{"compound": "bare AlN(10-10) surface", "system": "reaction Sc (adatom) + Al (top layer) → Sc (top layer) + Al (adatom) (an adatom's exchange into the top layer), A = 1.23 nm² per surface cell", "method": "HSE06-D3(BJ)//r2SCAN+rVV10", "remark": "not checked against measurements", "activation barrier [eV]": 1.56, "reverse reaction barrier [eV]": 1.96}
{"compound": "clean TiN(100)", "system": "reaction Hf(NMe2)4 → Hf(NMe2)3* + NMe2* (Hf(NMe2)4 = tetrakis(dimethylamido)hafnium), A = 1.16 nm² per cell", "method": "rev-vdW-DF2//r2SCAN+rVV10", "remark": "r2SCAN+rVV10 missed its lab check on barriers; crowded by its periodic images", "surface reaction barrier starting from the adsorbed state [eV]": 1.23, "transition-state level, with the zero of energy at the separated reactants [eV]": -1.29}
{"compound": "clean TiSi2(001) with the C54 structure", "system": "reaction Ru(dmbd)(CO)3 → Ru(dmbd)(CO)2* + CO* (Ru(dmbd)(CO)3 = tricarbonyl(2,3-dimethylbutadiene)ruthenium), A = 1.57 nm² per cell", "method": "r2SCAN+rVV10", "remark": "this method missed its lab check on barriers; other bonds change too; the slab has a lower form", "surface reaction barrier starting from the adsorbed state [eV]": 0.53, "transition-state level, with the zero of energy at the separated reactants [eV]": -2.65}
{"compound": "amorphous SiO2 with 4.1 OH/nm²", "system": "reaction O-H* + PH2(tBu) → O-PH(tBu)* + H2 (PH2(tBu) = (tert-butyl)phosphine), A = 1.45 nm² per cell", "method": "rev-vdW-DF2//r2SCAN+rVV10", "remark": "r2SCAN+rVV10 missed its lab check on barriers; one patch of a glass that a learned potential made; the slab has a lower form", "surface reaction barrier starting from the adsorbed state [eV]": 2.65, "transition-state level, with the zero of energy at the separated reactants [eV]": 1.84}
{"compound": "pristine W(110)", "system": "reaction MoOCl4 → MoOCl3* + Cl* at a full inhibitor layer of acetic acid (bound by AcOH → C2H3O2* + ½ H2; 7.4 per nm²), less one molecule per cell,, A = 1.48 nm² per cell", "method": "optB88-vdW//r2SCAN+rVV10", "remark": "not checked against measurements; the adsorbed precursor is ionized, so this holds only at about one per cell; the inhibitors move aside, over an unknown barrier; the top may be a constrained point on the way into the layer", "surface reaction barrier starting from the adsorbed state [eV]": 1.56}
{"compound": "pristine Cu(111)", "system": "reaction Hf(OtBu)4 → Hf(OtBu)3* + OtBu* (Hf(OtBu)4 = tetrakis(tert-butoxo)hafnium), A = 1.48 nm² per cell", "method": "RPBE//r2SCAN+rVV10", "remark": "r2SCAN+rVV10 missed its lab check on barriers; crowded by its periodic images", "surface reaction barrier starting from the adsorbed state [eV]": 0.39, "transition-state level, with the zero of energy at the separated reactants [eV]": 3.08}
{"compound": "clean Si(001)-2×1, strained by +3.0% in its plane, with its top layer of P", "system": "reaction 2 P (top layer) → P2(g) + a dimer vacancy (desorption of a group V dimer) at the two atoms of one dimer (bare P and bare P), A = 2.51 nm² per surface cell", "method": "RPBE//r2SCAN+rVV10", "remark": "not checked against measurements; for the first to leave a perfect terrace; no saddle was found", "activation barrier [eV]": 4.46}
{"compound": "m-ZrO2(-111) hydroxylated with 4.5 bridging OH nm⁻²", "system": "reaction O-H* + Ru(dmpd)2 → O-Ru(dmpd)* + Hdmpd (Ru(dmpd)2 = bis(2,4-dimethylpentadienyl)ruthenium), A = 1.33 nm² per cell", "method": "r2SCAN+rVV10", "remark": "this method missed its lab check on barriers", "surface reaction barrier starting from the adsorbed state [eV]": 1.36, "transition-state level, with the zero of energy at the separated reactants [eV]": 0.24}
{"compound": "Si(001) surface with a 2×1 surface unit cell and H termination", "system": "reaction H* + H* → H2(g) (recombinative desorption) with one atom from each of two neighbouring top atoms that aren't dimerised (SiH-H and GeH-H), A = 2.36 nm² per surface cell", "method": "ωB97M-V//r2SCAN+rVV10 with a CCSD(T) cluster correction", "remark": "r2SCAN+rVV10 missed its lab check on barriers; a lower path may exist", "activation barrier [eV]": 2.65, "reverse activation energy from the adsorbed products [eV]": 2.59}
{"compound": "α-phase Al2O3(0001) surface after hydroxylation, with an areal density of bridging OH of 15.3 nm⁻²", "system": "reaction O-H* + O-SiHCl2* → (O)2SiHCl* + HCl (later ligand exchange; following O-H* + SiHCl3 → O-SiHCl2* + HCl; the grafted Si is bonded to one O of the surface), A = 1.37 nm² per surface cell", "method": "RPBE//r2SCAN+rVV10", "remark": "r2SCAN+rVV10 missed its lab check on barriers", "activation barrier [eV]": 0.53, "reverse activation energy from the adsorbed products [eV]": 0.28, "max(E_j − E_i) over all states i and later states j of the reaction path, including the desorbed state [eV]": 0.53}
{"compound": "amorphous HfO2 with 6.7 OH/nm²", "system": "reaction O-[C3H9Si]* + Hf(NEtMe)4 → O-Hf(NEtMe)3* + [C3H9Si]NEtMe (Hf(NEtMe)4 = tetrakis(ethylmethylamido)hafnium) at a full inhibitor layer of (dimethylamino)trimethylsilane (bound by SiMe3(NMe2) + H* → SiC3H9* + C2H7N; 2.5 per nm²), less one molecule per cell,, A = 1.19 nm² per cell", "method": "HSE06-D3(BJ)//r2SCAN+rVV10", "remark": "not checked against measurements; crowded by its periodic images; one patch of a glass that a learned potential made; other bonds change too", "surface reaction barrier starting from the adsorbed state [eV]": 1.51}
{"compound": "amorphous Ta2O5 with 4.7 OH/nm²", "system": "reaction O-H* + AlMe3 → O-AlMe2* + CH4 (first ligand exchange), A = 1.27 nm² per surface cell", "method": "HSE06-D3(BJ)//r2SCAN+rVV10", "remark": "r2SCAN+rVV10 missed its lab check on barriers; one patch of a glass that a learned potential made", "barrier height referenced to the adsorbed state [eV]": 0.42, "ΔE‡ measured from the infinitely separated reactants [eV]": -1.47, "reverse activation energy from the adsorbed products [eV]": 1.66}
{"compound": "CuCl(110) facet", "system": "ligand transfer Cl* + H(Me2amd) → Me2amd* + HCl (Me2amd = N,N'-dimethylacetamidinate), which hands Me2amd to a top Cu atom (originally bonded to 3 Cl), surface area of 1.60 nm² per cell", "method": "HSE06-D3(BJ)//r2SCAN+rVV10", "remark": "r2SCAN+rVV10 missed its lab check on barriers; a higher saddle may lie on the way; the whole slab distorted, so it may not be the real surface", "E(TS) − E(adsorbed state) [eV]": 1.85, "relative energy of the transition state, with the separated reactants as zero [eV]": 0.52, "E_a,rev (from an intermediate) [eV]": 0.34}
{"compound": "otherwise hydrogen-terminated Ge(110) surface", "system": "reaction SiH3CH3(g) → SiH3* + CH3* (dissociative adsorption) at two bonded surface atoms (bare Ge and bare Ge), A = 1.36 nm² per surface cell", "method": "HSE06-D3(BJ)//r2SCAN+rVV10 with a ωB97M-V cluster correction", "remark": "r2SCAN+rVV10 missed its lab check on barriers", "barrier height referenced to the adsorbed state [eV]": 1.73, "ΔE‡ measured from the infinitely separated reactants [eV]": 1.25, "reverse reaction barrier [eV]": 2.88, "energetic span δE, max(E_j − E_i) with state j after state i [eV]": 1.73}
{"compound": "amorphous TiO2 with 4.1 OH/nm²", "system": "reaction O-H* + HfCp2Me2 → O-Hf(C5H5)Me2* + CpH (HfCp2Me2 = bis(cyclopentadienyl)dimethylhafnium), A = 1.46 nm² per cell", "method": "optB88-vdW//r2SCAN+rVV10", "remark": "r2SCAN+rVV10 missed its lab check on barriers; one patch of a glass that a learned potential made", "surface reaction barrier starting from the adsorbed state [eV]": 1.09, "transition-state level, with the zero of energy at the separated reactants [eV]": -0.16}
{"compound": "bare Mo(110) surface", "system": "reaction Co(C5H5)(CO)* → Co(C5H5)* + CO* (further dissociation; following CoCp(CO)2 → Co(C5H5)(CO)* + CO*; the grafted Co is bonded to three Mo of the surface), A = 1.12 nm² per surface cell", "method": "RPBE//r2SCAN+rVV10", "remark": "not checked against measurements; its electronic state is in doubt", "activation barrier [eV]": 0.18}
{"compound": "hydroxylated MgO(111), with 13.1 bridging OH per nm²", "system": "reaction O-H* + MgCp2 → O-Mg(C5H5)* + CpH (first ligand exchange), 0.91 nm² cell", "method": "RPBE//r2SCAN+rVV10", "remark": "r2SCAN+rVV10 missed its lab check on barriers; a higher saddle may lie on the way; crowded by its periodic images", "barrier height referenced to the adsorbed state [eV]": 0.77, "ΔE‡ measured from the infinitely separated reactants [eV]": 1.00, "reverse activation energy from the adsorbed products [eV]": 1.12, "max(E_j − E_i) over all states i and later states j of the reaction path, including the desorbed state [eV]": 1.00}
{"compound": "otherwise H-covered Si(001)-2×1", "system": "reaction SiH4(g) → SiH3* + H* (dissociative adsorption; SiH3 goes to the Ge atom and H to the Si atom) at the two atoms of one dimer (bare Si and bare Ge), 2.36 nm² cell", "method": "HSE06-D3(BJ)//r2SCAN+rVV10", "remark": "r2SCAN+rVV10 missed its lab check on barriers", "barrier height referenced to the adsorbed state [eV]": 0.32, "ΔE‡ measured from the infinitely separated reactants [eV]": -0.13, "reverse reaction barrier [eV]": 2.08, "energetic span δE, max(E_j − E_i) with state j after state i [eV]": 0.32}
{"compound": "otherwise hydrogen-covered 4H-SiC(0001)", "system": "reaction C2H2(g) → C2H2* (addition to dangling bonds; one C atom bonds to the bare site) at a bare Si atom, with an H-terminated Si neighbour, 0.98 nm² supercell", "method": "ωB97M-V//r2SCAN+rVV10", "remark": "r2SCAN+rVV10 missed its lab check on barriers", "barrier height referenced to the adsorbed state [eV]": 0.11, "ΔE‡ measured from the infinitely separated reactants [eV]": -0.08, "reverse reaction barrier [eV]": 1.22, "energetic span δE, max(E_j − E_i) with state j after state i [eV]": 0.11}
{"compound": "amorphous-phase ZrSiO4", "system": "reaction Zr-O + H2O → Zr-OH + H-O of one molecule with one Zr-O bond, for cleavage of one 2.02 Å bond chosen for its low final-state energy, with attack on Zr bound to 6 O and the leaving O bridging 3 Zr at 92° and 159° to the cleaved bond", "method": "r2SCAN on r2SCAN+rVV10 geometries", "remark": "barely checked against measurements; a learned potential made the glass; other bonds change too; probably about 0.2 eV too low, to judge by coupled cluster on molecules; the search is unsure in glasses with a metal; includes the molecule's move from another atom, where it may react more easily; the attacked bond doesn't fully break; a higher saddle may lie on the way", "barrier to reaction from the molecule's energetically most favourable state beside the bond [eV]": 1.84}
{"compound": "amorphous Si3N4", "system": "reaction Si-N + NH3 → Si-NH2 + H-N of one molecule with one Si-N bond, at one 1.84 Å bond picked as typical, with the attacked Si bonded to 4 N, and the leaving N to 3 Si at angles of 102° and 118° to the bond", "method": "PBE0-D3(BJ) on r2SCAN+rVV10 geometries", "remark": "barely checked against measurements; a learned potential made the glass; other bonds change too; probably about 0.2 eV too low, to judge by coupled cluster on molecules; the highest of 2 saddles; the molecule is no longer intact at the start; a higher saddle may lie on the way", "barrier to reaction from the molecule's energetically most favourable state beside the bond [eV]": 0.52}
{"compound": "otherwise clean 2×1-reconstructed Ge(001) with the first atom's dimer partner replaced by one C atom", "system": "reaction H* + H* → H2(g) (recombinative desorption) at neighbouring atoms of two dimers in one row (Ge-H and Ge-H), A = 2.56 nm² per surface cell", "method": "RPBE//r2SCAN+rVV10", "remark": "r2SCAN+rVV10 missed its lab check on barriers; a spin crossing wasn't calculated", "activation barrier [eV]": 1.44}
{"compound": "bare Ge(001)-2×1 surface", "system": "reaction Sn (second layer) + Ge (top layer) → Sn (top layer) + Ge (second layer) (direct exchange between the top two layers; the two bonded atoms swap places directly, with no adatom or vacancy to help), A = 2.56 nm² per surface cell", "method": "HSE06-D3(BJ)//r2SCAN+rVV10", "remark": "not checked against measurements; a bare dimer is flat rather than buckled in some state; a structure isn't fully relaxed; its electronic state is in doubt", "activation barrier [eV]": 1.52, "reverse reaction barrier [eV]": 1.71, "energetic span δE, max(E_j − E_i) with state j after state i [eV]": 1.52}
{"compound": "amorphous Zr2Al2O7", "system": "reaction Al-O + NH3 → Al-NH2 + H-O of one molecule with one Al-O bond, at one 1.78 Å bond picked as typical, with the attacked Al bonded to 5 O, and the leaving O to 2 Al and 1 Zr at angles of 95° and 136° to the bond", "method": "rev-vdW-DF2 on r2SCAN+rVV10 geometries", "remark": "barely checked against measurements; a learned potential made the glass; other bonds change too; probably about 0.2 eV too low, to judge by coupled cluster on molecules; the search is unsure in glasses with a metal; the attacked bond doesn't fully break", "barrier to reaction from the molecule's energetically most favourable state beside the bond [eV]": 0.99}